{"compound": "Ba3ScNiO6", "space_group": "#167", "method": "PBE+U", "largest on-site spin moment [μ_B]": 1.510}
{"compound": "LuEuAu2In", "space_group": "#136", "method": "PBE+U", "largest on-site spin moment [μ_B]": 6.740}
{"compound": "LiCrSSe", "space_group": "#8", "method": "PBEsol", "largest on-site spin moment [μ_B]": 2.716}
{"compound": "Mn2ZnO3", "space_group": "#71", "method": "r2SCAN", "largest on-site spin moment [μ_B]": 4.480}